Calculated properties

formula	space group	case	method	calculated VBM–CBM gap [eV]
Cu-Zn-Al compound Cu4Zn3Al2	P-3m1	(10-10)-oriented surface, slab thickness = 7.2 Å	HSE06	0.00
InAlPAs(100) slab	Pmn21	slab thickness = 10.2 Å	WC	1.08
CaPd4P2	P42/mnm	(001) surface, 7.4 Å film	PBEsol	0.00
Al3PAs2	C2	-	HSE06	1.97